According to r2SCAN on HSE06 geometries, substitutional Ga paired with substitutional Zn in diamond cubic Si in Fd-3m (charge 0, spin 1/2, about Cs symmetry, nucleus: Si with 4 Si at 2.36 to 2.37 Å, 3.82 Å from the atom with the most spin, mean of 2 alike) (remark: probably depends on the cell's size; the isotropic part lacks core polarization) has a ²⁹Si isotropic hf coupling (A_xx + A_yy + A_zz)/3 of -6.77 MHz and an anisotropic HF interaction constant b for ²⁹Si (defined by A∥ = a + 2b) of -2.62 MHz.